First-principles data

[PBEsol] YScGe2 [#26], (010) slab, t_film = 5.6 Å: surface energy σ = 1.57 J/m²
[TM] RuSbAs [#14] (remark: doubtful: it includes the strain energy of another functional's geometry): formation energy per atom = -0.37 eV per atom
[optB88-vdW] ordered Zn0.5Cd0.5InGaSe2Te2 [#5] (remark: doubtful: it includes the strain energy of another functional's geometry): E_mix (ref. CdInGaSe2Te2 and ZnInGaSe2Te2, both C2) = 2.116 meV/atom
[PBEsol] CaZn [#63], neutral helium interstitial (He_i), in the zinc-rich limit, using a cell of 24 atoms: formation energy E_f = 1.00 eV
[optPBE-vdW] Mg2Zn5STe6 [#160], neutral tellurium-site vacancy (VTe) (site 2 of 6), 42-atom supercell, referenced to the pure elements (remark: doubtful: it includes the strain energy of another functional's geometry): formation energy E_f = 2.80 eV
[DD-RSH-CAM] ordered BeS0.5Se0.5 [#122], antimony on the sulfur site (SbS), substituted fraction x = 1/8: calculated E_LUMO − E_HOMO = 0.000 eV
[PBEsol] Mg2SiO4 (dimagnesium silicate) [#36], tin on the magnesium site (SnMg) (4-fold site), substituted fraction x = 1/20: substitutional energy = 5.64 eV
[PBEsol] HfPd9Zn2 [#123], gold on the palladium site (AuPd) (site 3 of 4), substituted fraction x = 1/18: mean density of states in a window of roughly ±0.4 eV centred on EF = 0.748 states/eV per atom
[r²SCAN+D3(BJ)] Ca2PbBr6 [#12], 2D sheet, 1-layer: E_vac − E_VBM = 7.34 eV
[HSEsol] Ta4W3Ru [#47]: mean density of states in a window of roughly ±0.4 eV centred on EF = 0.405 states/eV per atom
[r²SCAN] MgNbRuIr [#216], neutral ruthenium-site vacancy (VRu), 32-atom supercell, referenced to the pure elements: formation energy E_f = 1.77 eV
[HSE06] antifluorite dipotassium polonide: formation energy per atom = -1.03 eV per atom